{"compound": "polar orthorhombic (Pca21) ZrO2 with Ca on 6.25% of the cation sites and compensating vacancies on 3.12% of the O sites", "system": "(001) film at +2% biaxial strain, one quasi-random Zr30Ca2O62 cell", "method": "r²SCAN+rVV10", "remark": "the polar phase is strongly distorted", "average Born effective charge of Ca [e]": 2.51, "average Born effective charge of Zr [e]": 5.34, "average Born effective charge of O [e]": -2.67}